Computed values

amorphous SiO2 with 4.1 Si-CH3 per nm², band of the rock of CH3 bonded to Si (mixed with the motion of the slab's own bonds; the higher in wavenumber of 2 such; 11 modes per cell), simulation cell of 1.5 nm² / PBEsol (remark: not checked against measurements; one small patch, and a learned potential made the glass; less sure, as it couples to atoms that were held) / IR intensity per cell with the field normal to the surface: 150 km/mol
Si(001)-2×1 with all other surface sites capped by H, band of the bend of SiH bonded to Ge and two Si (2 modes per cell) at the reacting site after the step SiH4(g) → SiH3* + H* (at the two atoms of one dimer (bare Si and bare Ge)), simulation cell of 2.4 nm² / PBEsol (remark: not checked against measurements; the product may have lower forms; rough, from few k-points) / IR intensity per cell summed over both in-plane directions: 610 km/mol
otherwise H-saturated Ge(110) surface, band of the bend of SiH bonded to Ge (one mode per cell) at the reacting site after the step SiH3* → SiH* + H2(g) (at two bonded surface atoms (Ge-SiH3 and Ge-H)), simulation cell of 1.4 nm² / r2SCAN+rVV10 (remark: not checked against measurements; this method's intensities are noisy on Si and Ge, and weak ones by twofold or more; the product may have lower forms) / IR intensity per cell with the field normal to the surface: 0.3 km/mol
hydroxylated α-Al2O3(0001) slab bearing 15.3 bridging OH per square nanometer of surface, band of the antisymmetric C-H stretch of CH3 bonded to Si (4 modes per cell) at the reacting site after the step O-H* + SiMe2(NMe2)2 → O-SiMe2(NMe2)* + HNMe2, simulation cell of 1.4 nm² / rev-vdW-DF2 (remark: not checked against measurements; the product may have lower forms) / IR intensity per cell with the field normal to the surface: 4.5 km/mol
β-Si3N4(0001) covered with NH2 (6.0 nm⁻²) and NH (6.0 nm⁻²), band of the rock of CH3 bonded to O (mixed with the bend of NH bonded to two Si; 7 modes per cell) at the reacting site after the step N-H* + Hf(OMe)4 → N-Hf(OMe)3* + MeOH, simulation cell of 1.5 nm² / PBEsol (remark: not checked against measurements; the product may have lower forms; rough, from few k-points) / IR intensity per cell summed over both in-plane directions: 480 km/mol
(-111)-oriented monoclinic HfO2 with a bare surface, band of the Mo-O stretch of O bonded to two Hf and Mo (one mode per cell) at the reacting site after the step MoO2Cl2 → MoO2Cl* + Cl*, simulation cell of 1.3 nm² / PBEsol (remark: not checked against measurements; the product may have lower forms) / IR intensity per cell with the field normal to the surface: 37 km/mol